DFT results

## α-cristobalite SiO2(101) with 4.9 single silanols per nm², band of the symmetric C-H stretch of CH2 bonded to C and N (mixed with the symmetric C-H stretch of CH3 bonded to C; 2 modes per cell) at the reacting site after the step O-SiMe3* + SiH2(NEt2)2 → O-SiH2(NEt2)* + SiMe3(NEt2) (earlier: SiMe3(NMe2) binds at O-H and loses NMe2 as HNMe2), 1.6 nm² cell
rev-vdW-DF2 results
remark: such values missed their lab check in r2SCAN+rVV10; the product may have lower forms
harmonic wavenumber (intensity-weighted mean): 2940 cm-1